First-principles data

AlB2-type MgB2, niobium on the magnesium site (Nb(Mg)), on 1 of 8 sublattice sites
functional: SCAN
density of states within about 0.4 eV of the Fermi energy: 0.255 states/eV per atom

tetragonal WPd3Cu2 [P4/mmm, no. 123], vanadium on the tungsten site, on 1 of 4 sublattice sites
functional: LDA
density of states within about 0.4 eV of the Fermi energy: 0.707 states/eV per atom

ScHf5N6 [C2/m], neutral Sc-on-Hf antisite (site 2 of 3), 36-atom cell
functional: HSE06
density of states within about 0.4 eV of the Fermi energy: 0.245 states/eV per atom

trigonal Mg3RhCu2 [P-3m1, no. 164]
functional: r2SCAN+D3(BJ)-ATM
density of states within about 0.4 eV of the Fermi energy: 0.393 states/eV per atom

Ca4PdAg [P4/mmm], neutral Pd vacancy, 24-atom cell
functional: PBEsol
density of states within about 0.4 eV of the Fermi energy: 0.670 states/eV per atom

cubic Au [Im-3m, no. 229], scandium substitutional (Sc(Au)), on 1 of 32 sublattice sites
functional: HISS
density of states within about 0.4 eV of the Fermi energy: 0.217 states/eV per atom

WP2 [C2/m]
functional: r2SCAN+SOC
density of states within about 0.4 eV of the Fermi energy: 0.295 states/eV per atom

hexagonal Cr2MoVN4 [P-6m2, no. 187], aluminum on the chromium site (Al(Cr)), doped with 12.5% aluminum
functional: r²SCAN
remark: doubtful: the cells may be in different spin or electronic states, so their differences needn't come from the stated change
density of states within about 0.4 eV of the Fermi energy: 0.375 states/eV per atom
net spin magnetization integrated over the cell: 14.04 Bohr magnetons

orthorhombic La3YSb4 [Cmmm, no. 65], neutral helium at an interstitial site (He(i)), calculated in a cell of 32 atoms
functional: r²SCAN
density of states within about 0.4 eV of the Fermi energy: 0.106 states/eV per atom

Zr3Ta5C8 [Cm], neutral Zr-on-Ta antisite (site 3 of 5), 48-atom cell
functional: r²SCAN
density of states within about 0.4 eV of the Fermi energy: 0.255 states/eV per atom

trigonal InSnSb [P3m1, no. 156], lead on the indium site (Pb(In)), on 1 of 9 sublattice sites
functional: r2SCAN+rVV10
remark: doubtful
density of states within about 0.4 eV of the Fermi energy: 0.476 states/eV per atom

orthorhombic Rh5Al [Cmmm, no. 65], indium on the aluminum site (In(Al)), on 1 of 6 sublattice sites
functional: PBEsol
density of states within about 0.4 eV of the Fermi energy: 1.145 states/eV per atom

rhombohedral ordered Ta0.5Nb0.5C [R3m, no. 160], sulfur on the carbon site (S(C)) (site 5 of 8), doped with 12.5% sulfur
functional: AM05
density of states within about 0.4 eV of the Fermi energy: 0.351 states/eV per atom

Nb4AlC3 MAX phase, lithium on the niobium site (Li(Nb)) (3-fold site), doped with 12.5% lithium
functional: PBEsol
density of states within about 0.4 eV of the Fermi energy: 0.312 states/eV per atom

FrCrN2 [Fd-3m], neutral Cr interstitial, 32-atom cell
functional: PBEsol
density of states within about 0.4 eV of the Fermi energy: 0.436 states/eV per atom
degree of spin polarisation around EF: -1.05 %
net spin magnetization integrated over the cell: 2.697 Bohr magnetons
maximum spin magnetic moment on a single atom: 2.238 Bohr magnetons

hexagonal Co3Si [P63/mmc, no. 194]
functional: PBEsol
density of states within about 0.4 eV of the Fermi energy: 1.350 states/eV per atom